DFT results

gas-phase dissociative electron attachment e⁻ + AlMe2(OH) → AlMe(OH)⁻ + CH3 by PBE0-D3(BJ)//ωB97X-D3(BJ) (remark: not checked against measurements) -> thermochemical threshold energy at 0 K 2.42 eV
the gas-phase dissociative electron attachment e⁻ + Zn(GeH3)Cl → ZnCl + GeH3⁻ by CCSD(T)//ωB97X-D3(BJ) (remark: not checked against measurements) -> thermochemical threshold energy at 0 K 1.44 eV
gas-phase DEA reaction AlCl(NCO) + e⁻ → Al(NCO)⁻ + Cl by CCSD(T)//ωB97X-D3(BJ) (remark: not checked against measurements) -> thermochemical threshold energy at 0 K 2.75 eV
the gas-phase dissociative ionization e⁻ + Ga(NH3) → Ga⁺ + NH3 + 2 e⁻ by B2GP-PLYP-D3(BJ)//ωB97X-D3(BJ) (remark: not checked against measurements) -> thermochemical threshold energy at 0 K 6.30 eV
gas-phase ion-pair formation e⁻ + TaF5(NMe3) → TaF5⁻ + NMe3⁺ + e⁻ by B2GP-PLYP-D3(BJ)//ωB97X-D3(BJ) (remark: not checked against measurements) -> thermochemical threshold energy at 0 K 8.15 eV
Fe(CO)3 + Br⁻ channel of DEA to gaseous FeBr(CO)3 by ωB97M-V//ωB97X-D3(BJ) (remark: not checked against measurements; a ground state's spin is unsure) -> thermochemical threshold energy at 0 K -0.16 eV
gas-phase dissociative ionization e⁻ + Mo(EtCp)(NO) → Mo(EtCp) + NO⁺ + 2 e⁻ by PBE0-D3(BJ)//ωB97X-D3(BJ) (remark: not checked against measurements; a ground state's spin is unsure) -> thermochemical threshold energy at 0 K 13.17 eV
gas-phase dissociative ionization e⁻ + La(iPrCp)2 → La(iPrCp) + iPrCp⁺ (rearranged) + 2 e⁻ by PBE0-D3(BJ)//ωB97X-D3(BJ) (remark: not checked against measurements; a ground state's spin is unsure) -> thermochemical threshold energy at 0 K 11.17 eV